First-principles data

Within r2SCAN, ScIrGa4Al (P4/mmm, No. 123) (remark: metallic, and in good metals electrons carry most of the heat) is found to have a bulk modulus divided by modulus of rigidity of 2.16, a v_l of 4.84 km s⁻¹, a transverse sound velocity of 2.59 km s⁻¹, an average speed of sound of 2.90 km s⁻¹, a θ_D of 335 K and a minimum phonon thermal conductivity of 0.84 W m-1 K-1. Within r2SCAN, BaIn2(P2O7)2 (C2/c) is found to have a 46 component of the elastic stiffness tensor in Voigt notation of 10.5 GPa.